DFT results

ditantalum nitride (space group P-31m, No. 162), interstitial He atom (He_{i}), p(He) = 1 bar, compound formation neglected by r²SCAN+rVV10 on rescaled r²SCAN geometries (remark: not checked against measurements) -> log10 of the solubility in He atoms per host atom (100 °C) -70.8, log10 of the solubility in He atoms per host atom (400 °C) -42.1, log10 of the solubility in He atoms per host atom (800 °C) -28.7
Al(CH3)2Cl on RuAl(100) with Al termination and an F precoverage of 13.0 per nm², slab area 1.07 × 10⁻¹⁴ cm² per cell by RPBE//rev-vdW-DF2 (remark: the same calculation in rev-vdW-DF2 missed its lab check on clean surfaces; the surface itself rearranges; the layer rearranges into a higher form than its reference, and a lower one may exist; an adsorbed state may be short-lived) -> adsorption energy (negative if bound) -0.26 eV
the reaction Al(CH3CH(CH2)CH3)(hfac)* → Al(hfac)* + CH3CH(CH2)CH3* on Al/Cu-terminated θ-CuAl2(101), hfac: hexafluoroacetylacetonate by rev-vdW-DF2 -> Al-C distance in the transition state (breaking bond) 2.61 Å, magnitude of the transition state's imaginary frequency (rigid slab) 71 cm-1, net Bader charge on the adsorbate in the transition state -1.17 e, zero-point correction to the forward barrier -0.03 eV
IrAl (CsCl prototype), Σ5 (310)[001] symmetric tilt GB, Mg on Ir site, one segregated atom for every 0.85 nm² of boundary by PBEsol (remark: not checked against measurements) -> Rice-Wang change in the work of separation per solute atom (negative if embrittling) (solute at its most stable site on either fracture surface) -1.45 eV
InAlP2:Ge (P-4m2, 12.5% of Al sites, [Ge] = 1.4×10²¹ cm⁻³), ordered alloy, periodic dopants in charge state q = 0, undoped lattice parameters from r2SCAN, w/o SOC by TASK on r²SCAN geometries (remark: not checked against measurements; one dopant per cell can't show mixed charge states) -> number of free carriers per dopant in the host's bands 0.00
amorphous In-Zn oxide (In:Zn = 2:1), O atom (bonded to 3 In and 1 Zn; 3.17 Å from the defect) at interstitial H (charge -1; as H on metal; nearest metals In at 1.9 Å, In at 1.9 Å, In at 2.5 Å, In at 3.1 Å and In at 3.4 Å) by r²SCAN (remark: such values missed their lab check; a learned potential made the glass; the structure isn't a minimum in HSE06; usually not the lowest form at this charge; includes a lasting rearrangement of the glass; the sign means little, as η is near 1) -> quadrupole coupling C_Q of ¹⁷O 3.19 MHz, field-gradient asymmetry η 0.94
elementary step *PF → *F + *P on Rh(100) by optB88-vdW//rev-vdW-DF2 (remark: not checked against measurements) -> reaction energy (each species adsorbed separately) 0.37 eV
a-InGaZnO4 with 6.9 surface OH sites per nm², band of the O-H stretch of hydrogen-bonded OH bonded to Ga and In (one mode per cell) at the reacting site after the step O-SiH2(NEt2)* + H2O → O-SiH2(OH)* + HNEt2 (earlier: SiH2(NEt2)2 binds at O-H and loses NEt2 as HNEt2), computational cell 1.2 nm² in area by PBEsol (remark: not checked against measurements; one small patch, and a learned potential made the glass; the product may have lower forms) -> infrared intensity (per cell, field normal to the surface) 15 km/mol
bare Cu(100), ordered monolayer of the alcohol C8H18O (R-OH → RO* + ½ H2, R = octyl), 5.26 molecules per nm², 2 per cell by rev-vdW-DF2 (remark: this kind of calculation missed its lab check; such tilts were far too large) -> mean tilt of the tails from the surface normal 33 degrees
aqueous cleavage of the Si-Si bond of SiH-Si at a corner of a ten-atom cage cut from silicon and capped with H, as on a (111) face (a cluster model of silicon) by water (helped by NH3), microsolvated by 3 additional H2O, c(etchant) = 1 mol/L, direct path without an adduct by PBE0-D3(BJ)/SMD//B3LYP-D4 (remark: this method missed its lab check) -> Gibbs energy barrier at 25 °C (largest rise from the reactants or any minimum reached first) 83.4 kJ/mol, log10 of the Eyring rate per bond in s⁻¹ (25 °C, 1 mol/L of etchant) -1.8
Ge4SeS3 (space group P-1, No. 2), C replacing S (C_{S}), chemically ordered alloy, 2i site, 3 Ge neighbors, mean bond length 2.43 Å by HSE06 -> distance from the C atom to its nearest neighbour, Ge (charge -2) 2.02 Å, displacement of the C atom from the lattice site (charge -2) 0.28 Å
quartz (silica) (space group P3221, No. 154), P replacing Si adjacent to a Si vacancy defect (P_{Si}–Vac_{Si}), μ_tot(q = 0) = 1 μB, μ_tot(q = -1) = 0 μB, q = 0 in a metastable atomic configuration by r²SCAN (remark: one vibration describes it poorly; such values missed their lab check) -> Huang Rhys factor (charge 0, from the geometry of charge -1) 37, effective phonon energy (charge 0, along the 0/-1 configuration coordinate) 21 meV, Huang Rhys factor (charge -1, from the geometry of charge 0) 44, effective phonon energy (charge -1, along the 0/-1 configuration coordinate) 36 meV, emission width at 0 K (electron capture at charge 0) 0.53 eV
MgZnO2 in space group Pmc2₁ doped to 1.3×10²¹ cm⁻³ with Nb on the Zn sublattice (6.25% of sites), ordered alloy, periodic dopants in charge state q = 0, undoped lattice parameters from r2SCAN, w/o SOC by LAK on r²SCAN geometries (remark: not checked against measurements) -> share of the conduction band edge on Nb 1.9 %, spin splitting of the conduction band edge (minority minus majority) 0.046 eV
alpha-gallium nitride, Mg replacing Ga adjacent to Mg replacing Ga (Mg_{Ga}–Mg_{Ga}), charge -1, spin 1/2, about Cs symmetry, nucleus: Ga with 4 N at 1.93 to 1.95 Å, 1.93 Å from the atom with the most spin, mean of 2 alike by DD-PBE0 on HSE06 geometries -> quadrupole coupling eQVzz/h of ⁶⁹Ga 6.16 MHz, net spin on the atom (in its Voronoi cell) -0.006 electrons
Al2O3 on In0.5Ga0.5As(110), added F atom (bonded to 1 Al at 1.79 Å; 2.2 Å into the amorphous Al2O3 from the interface) at an As dangling bond (backed by two Ga and one In) with added F (charge -2; 0.7 Å into the amorphous Al2O3 from the interface) in a stack by HSE06 ΔSCF (remark: atoms' shifts narrowly missed their lab check; one small model of the interface; the alloy is an ordered stand-in; the passivant doesn't stay bonded at the defect; the defect has rebonded away from its first site) -> core-level F 1s binding energy (from the valence band maximum of In0.5Ga0.5As, calibrated to one measured line) 683.89 eV
an O vacancy near the interface of SiO2 on Si(001) (model 3), 0.9 Å into the Si from interface 1, total charge 0, reaction: Si-Si + H2 → Si-H + H-Si by r²SCAN + transition-state theory with a kT/h prefactor (remark: one path at one site in one model; not checked against measurements) -> log10 of the zero-point-corrected forward rate per second (at 125 °C) -5.6, log10 of the zero-point-corrected forward rate per second (at 400 °C) 2.2, log10 of the zero-point-corrected reverse rate per second (at 125 °C) -11.8, log10 of the zero-point-corrected reverse rate per second (at 400 °C) -1.4
the reaction HfBr2* → HfBr* + Br* on Hf/N-terminated HfN(100) by rev-vdW-DF2 (remark: this method missed its lab check) -> activation barrier from the adsorbed reactant 1.11 eV
gas-phase oxidative addition Mo(EtCp)2 + Si2H6 → Mo(EtCp)2(SiH3)2 by transition-state theory with Eckart tunneling on PW6B95-D3(BJ)//ωB97X-D3(BJ) (remark: the same calculation in ωB97M-V missed its lab check on rates; needs a change of spin, so may be far slower; may be far slower at low pressure; a path in another spin may be far faster) -> log10 of the rate constant in cm³ molecule⁻¹ s⁻¹ (100 °C, triplet path, high-pressure limit) -18.8, log10 of the rate constant in cm³ molecule⁻¹ s⁻¹ (200 °C, triplet path, high-pressure limit) -18.1, log10 of the rate constant in cm³ molecule⁻¹ s⁻¹ (300 °C, triplet path, high-pressure limit) -17.5, log10 of the rate constant in cm³ molecule⁻¹ s⁻¹ (400 °C, triplet path, high-pressure limit) -17.1
reaction AlH2(N(CH3)2)* → AlH2* + N(CH3)2* on Al-terminated D023-ZrAl3(110) by harmonic transition-state theory on RPBE//rev-vdW-DF2 -> log10 of the forward rate constant in s⁻¹ (200 °C) 6.2, log10 of the forward rate constant in s⁻¹ (300 °C) 7.5, log10 of the forward rate constant in s⁻¹ (400 °C) 8.4, log10 of the backward rate constant in s⁻¹ (300 °C, per site at unit coverages) 6.9, log10 of the reaction probability per collision from the gas (300 °C) 0.0
Sn(NMe2)4 adsorbed on Si(100)-(2×1), with one F on each dimer atom, molecular adsorption, coverage 0.85 nm⁻² by ωB97M-V//r²SCAN+rVV10 (remark: not checked against measurements; at best metastable, as a reacted form is lower in r2SCAN+rVV10) -> adsorption energy (negative if bound) -1.20 eV
aqueous reaction between the HF2⁻ anion and SiH3-Br that breaks the Si–Br bond, 3 additional explicit H₂O, etchant at 1 mol L⁻¹, associative reaction path by LC-ωPBE-D3(BJ)/SMD//B3LYP-D4 (remark: this method missed its lab check; rough, as its top isn't a saddle) -> Gibbs energy barrier at 25 °C (largest rise from the reactants or any minimum reached first) 26.1 kJ/mol, log10 of the Eyring rate per bond in s⁻¹ (25 °C, 1 mol/L of etchant) 8.2
antipolar Pbca HfO2:La (La on 6.25% of cation sites, compensating O vacancies on 1.56% of O sites), adjacent cation planes normal to b of the polar phase filled with dopant in turn, no external stress, supercell composition Hf30La2O63 by PBEsol (remark: not checked against measurements) -> shortest edge of the pseudocubic cell 5.022 Å, middle edge of the pseudocubic cell 5.088 Å, longest edge of the pseudocubic cell 5.247 Å
NbI5* dissociation to NbI4* + I* on the (10-12) face of Si-terminated NbSi2 carrying 3.3 N(CH3)2 per nm², slab area 1.53 × 10⁻¹⁴ cm² per cell by RPBE//rev-vdW-DF2 (remark: the barrier may be too high, as the path starts above the reactants' lowest state; the saddle has no imaginary mode on a rigid slab; the surface itself rearranges; the layer rearranges into a higher form than its reference, and a lower one may exist; the search may have missed a lower arrangement of the layer; the reactant is unbound in this method, so this means little) -> activation barrier from the adsorbed reactant 0.80 eV
amorphous Ga2O3, Ga atom (neighbours O at 1.85, 1.87 and 1.91 Å; H at 1.54 Å; nearest metal Ga at 3.02 Å; 1.54 Å from the defect) at interstitial H (charge -1; as H on metal; nearest metals Ga at 1.5 Å, Ga at 2.2 Å, Ga at 2.7 Å, Ga at 2.8 Å and Ga at 2.9 Å) by LAK on r²SCAN geometries (remark: such values missed their lab check; a learned potential made the glass; usually not the lowest form at this charge) -> quadrupole coupling C_Q of ⁷¹Ga 23.4 MHz, field-gradient asymmetry η 0.83
bixbyite lanthanum oxide, interstitial Pd atom (Pd_{i}) by r²SCAN (remark: the spin is unsure; a lower state may be missing) -> unpaired electrons (charge +4) 0.0, unpaired electrons (charge +3) 1, unpaired electrons (charge +2) 0.0, unpaired electrons (charge 0) 0.0, unpaired electrons (charge -3) 1, local moment on the Pd atom (charge +3, in its PAW sphere) 0.47 μB
interstitial F in amorphous In-Ga-Zn-O with an In:Ga:Zn atomic ratio of 1:4:1 by HSE06 (relaxed in HSE06) (remark: a learned potential made the glass; not checked against measurements; a lower hop is often missed; one hop doesn't show how mobile it is) -> standard deviation over sites of the lowest single-hop barrier (charge -1, F moves to another place) 0.45 eV
Ga-O cleavage by aqueous HO2⁻ (O-O bond preserved) in a Ga(OH)2(H2O)-OGa(OH)2(H2O) cluster representing Ga2O3, with 3 extra explicit water molecules and 1 M etchant, route where the new group first attaches to the metal by ωB97M-V/SMD//B3LYP-D4 (remark: this method missed its lab check; includes the metal's uptake of water; the metal may hold too few waters; forms with a further bridge, which can be much lower, were left out) -> electronic energy of the first transition state relative to the separated reactants (Ga-O forms and H transfer) -102.2 kJ/mol, electronic energy of the intermediate relative to the separated reactants (with the bond whole and a new group other than water on the metal) -136.9 kJ/mol, electronic energy of the second transition state relative to the separated reactants (Ga-O breaks) -97.9 kJ/mol
monoclinic hafnium oxide (space group P21/c, No. 14), N replacing O adjacent to Ta replacing Hf (N_{O}–Ta_{Hf}), charge -1, spin 1/2, on the O site with 4 Hf at a mean 2.20 Å, about C1 symmetry, nucleus: Hf with 6 O at 2.05 to 2.26 Å and 1 N at 2.12 Å, 3.34 Å from the atom with the most spin by HSE06 (remark: hardly checked against measurements for such a metal; the isotropic part lacks core polarization) -> isotropic ¹⁷⁷Hf hyperfine coupling a 18.9 MHz, axial ¹⁷⁷Hf hyperfine coupling b (A∥ = a + 2b) -0.36 MHz
bixbyite indium oxide (space group Ia-3, No. 206), Ag replacing In (Ag_{In}), In site in a shell of 6 O, mean radius 2.18 Å, charge states +2 and +1 with net moments of 0 μB and 1 μB respectively by HSE06 -> mass-weighted displacement ΔQ between the charge states (+2/+1) 1.97 amu^½ Å, largest displacement of an atom between the charge states (+2/+1) 0.23 Å
anatase (titanium dioxide), Y replacing Ti adjacent to an interstitial H atom (Y_{Ti}–H_{i}), charge 0, C1 but nearly Cs symmetry, local vibrational mode: the highest of 2, mainly a stretch of O-H by r²SCAN -> share of the mode's kinetic energy (on the defect's H) 0.94, share of the mode's kinetic energy (on an O 0.97 Å from the defect's H) 0.06, angle of the motion from the c axis (for the defect's H) 76 degrees
oxygen vacancy with incorporated nitrogen near the interface between amorphous HfO2 and the amorphous SiO2 beneath it, a-HfO2 side of interface 1, d = 5.5 Å by HSE06 (remark: one site in one model; this method missed its lab check) -> transition level above valence band of amorphous HfO2 (0/-1) 2.37 eV
TiCpCl3 adsorbed on Si/Ti-terminated Ti5Si3(0001) by optB88-vdW//rev-vdW-DF2 (remark: the same calculation in rev-vdW-DF2 missed its lab check on binding energies; the program warned about an electronic state) -> harmonic free energy of adsorption at 10 Pa (200 °C) -1.15 eV, harmonic free energy of adsorption at 10 Pa (300 °C) -0.86 eV, harmonic free energy of adsorption at 10 Pa (400 °C) -0.58 eV